DFT (r2SCAN) predicts that wurtzite-phase Al0.75Sc0.25N in which arsenic occupies 8.33% of the anion positions (no applied stress, one SQS realization with cell contents Al36Sc12N44As4) has a longitudinal acoustic velocity along c (open circuit) of 8.96 km/s.
DFT (PBEsol) predicts that Co_6 cluster on the clean distorted cubic TaN(100) surface (best structure from the search, no reaction with the substrate) (remark: the same calculation in r2SCAN+rVV10 missed its lab check; the program warned about an electronic state; a soft, vacancy-free slab, unlike the real crystal; the flat form isn't level) has an energy required to detach a single atom from the cluster onto the bare surface as an isolated adatom of 0.85 eV.
r2SCAN+rVV10 predicts that monoclinic (P21/c) Hf0.5Zr0.5O2 with In on 18.8% of the cation sites and compensating vacancies on 4.69% of the O sites (stress-free, one quasi-random Hf13Zr13In6O61 cell) (remark: not checked against measurements; the polar phase is strongly distorted; a more distorted form of the stress-free polar phase is lower) has an energy difference from the polar Pca2_1 phase, E − E(Pca2_1) of -38.3 meV per formula unit.
RPBE on r2SCAN geometries predicts that vacancy-mediated migration of cobalt in hexagonal NbN [P-6m2] (substitutional on the Nb site, paired with a Nb vacancy, chemical potentials limited by the elemental phases or spontaneous vacancy formation, competing compounds neglected) (remark: the same calculation in r2SCAN missed its lab check; diffusion in real samples may be far faster) has an activation energy of diffusion with equilibrium vacancies, Nb-rich of 4.93 eV and an activation energy of diffusion with equilibrium vacancies, N-rich of 3.02 eV.